First-principles data

Compound; Symmetry; Method; Result
cubic ThTaN3; #221; DFT (r2SCAN); "density 11.42 g/cc; decomposition energy (negative if stable) 227 meV atom⁻¹; cohesive energy per atom 7.14 eV/atom"
monoclinic CrNb10VAsTe15; #6; DFT (r2SCAN); "density 6.90 g/cc; decomposition energy (negative if stable) 32 meV atom⁻¹; cohesive energy per atom 4.45 eV/atom; total DOS at the Fermi energy 0.44 per eV per atom"